DFT (PBEsol) run on Ta3Mo2 (Fmmm, #69) finished: DOS near E_F (about ±0.2 eV) = 0.792 states/eV per atom
DFT (PBEsol) run on full-Heusler TiFe2Sn (110), t_film = 6.3 Å finished: DOS near E_F (about ±0.2 eV) = 1.046 states/eV per atom, spin polarisation of the electronic states near the Fermi level = -56.70 %, largest local spin magnetic moment μ_spin = 1.581 Bohr magnetons
rev-vdW-DF2 run on ZnTi4As4Se (001) (I4/mmm, #139), t_film = 5.1 Å finished: DOS near E_F (about ±0.2 eV) = 1.046 states/eV per atom
DFT (PBEsol) run on WGeSi (Cmcm, #63) finished: DOS near E_F (about ±0.2 eV) = 0.156 states/eV per atom
DFT-LDA run on Cr, slab model of the (001) surface, ca. 10 Å thick (remark: doubtful) finished: DOS near E_F (about ±0.2 eV) = 1.294 states/eV per atom
DFT (PBE) run on Ni3Sn4 (001) (C2/m, #12), t_film = 9.9 Å finished: DOS near E_F (about ±0.2 eV) = 0.556 states/eV per atom
LDA (VWN) run on alpha-MoSi2 (001), t_film = 3.9 Å finished: DOS near E_F (about ±0.2 eV) = 1.147 states/eV per atom
DFT (PBE) run on NbWMo (100) (Fmm2, #42), t_film = 4.8 Å finished: DOS near E_F (about ±0.2 eV) = 1.407 states/eV per atom